DFT results

We ran GGA-PBEsol on Sn3C2Ge in P3m1 and found that its heat of formation is 0.73 eV per atom.
When Cu substituting for Sn in rock-salt SnTe in Fm-3m (1 in 16) is calculated with PET-OMat-S (machine-learned potential), the substitution energy E_sub is 0.66 eV.
We ran HSE on Al2GaAs3 in Imm2 and found that its calculated band gap Eg is 2.12 eV.
We ran rev-vdW-DF2 on the (11-20) surface plane of HgZnS2 in P3m1 (film thickness 6.0 Å) and found that its calculated band gap Eg is 1.69 eV.
When the (110) surface plane of ZrCoBi in F-43m (film thickness 11.0 Å) is calculated with r²SCAN, the ionization potential (IP) is 4.04 eV.
When GaAl5Sb3As3 in Pm is calculated with GGA-PBE, the conduction-band effective mass is 0.11 m_e.
When hcp lithium in P6_3/mmc is calculated with SCAN, the electronic DOS in a window of about ±0.4 eV centered on the Fermi energy is 0.425 states/eV per atom.
When a neutral magnesium self-interstitial (Mg_i) in Mg4TeSe3 in P-43m (32-atom simulation cell) is calculated with HSE06@PBE, the calculated largest energy gap near the Fermi level is 1.789 eV and the calculated occupied-unoccupied gap is 1.257 eV.